1. TeO2 on BiOBr: HSE06 with r²SCAN's spin-orbit shift theoretical band gap of the bottom layer 3.08 eV, theoretical band gap of the top layer 3.67 eV
2. Mg(OH)2/MoSeTe heterobilayer: HSE06 with r²SCAN's spin-orbit shift theoretical band gap of the bottom layer 1.59 eV, theoretical band gap of the top layer 4.69 eV
3. Bi2Te3/WS2 heterobilayer: HSE06 with r²SCAN's spin-orbit shift theoretical band gap of the bottom layer 2.04 eV
4. PtSe2 on Cu2WS4: HSE06 with r²SCAN's spin-orbit shift theoretical band gap of the bottom layer 2.48 eV, theoretical band gap of the top layer 1.74 eV